crystal; symmetry; system; method; remark; result
SrUSe2O8; P-1, no. 2; point defect S_O (site 5 of 8), 1 of 16 replaced; PBEsol; -; "unit-cell parameter a 5.966 Å; b-axis lattice constant 6.820 Å; unit-cell parameter c 11.45 Å; d_avg (doped site to nearest atom) 2.162 Å; volumetric strain based on volume per atom 6.020 %"
GdScO3; Pnma, no. 62; point defect Er_Gd, dopant: Er, 12.5%; HSE06; doubtful; computed maximum bandgap in the neighbourhood of the Fermi energy 6.030 eV